First-principles data

Ni3Pt on a-HfO2 by r2SCAN with HSE06 band edges (remark: a learned potential made the glass; doubtful) => p-type SBH 3.326 eV
MnTc on amorphous ZrO2 by r2SCAN with HSE06 band edges (remark: a learned potential made the glass; doubtful) => p-type SBH 3.725 eV
largely disordered SrZr on a-Al2O3 by r2SCAN with HSE06 band edges (remark: a learned potential made the glass; doubtful) => p-type SBH 5.448 eV
crystalline Zr3NbC4 on a-ZrO2, with 2 O/nm² at the interface by r2SCAN with HSE06 band edges (remark: a learned potential made the glass; doubtful) => p-type SBH 4.318 eV
crystalline ZrAlN2 on amorphous HfO2 with 7 O/nm² between them by r2SCAN with HSE06 band edges (remark: a learned potential made the glass; doubtful) => p-type SBH 2.317 eV
Bi on amorphous Al2O3 by r2SCAN with HSE06 band edges (remark: a learned potential made the glass; doubtful) => p-type SBH 4.053 eV
a-Nb0.8Y0.2O2.3/4H-SiC interface by r2SCAN with hybrid band edges (remark: a learned potential made the glass) => VBO (4H-SiC − Nb0.8Y0.2O2.3) 2.406 eV
a-Si0.6Sc0.4O1.8/4H-SiC interface by r2SCAN with hybrid band edges (remark: a learned potential made the glass) => VBO (4H-SiC − Si0.6Sc0.4O1.8) 2.699 eV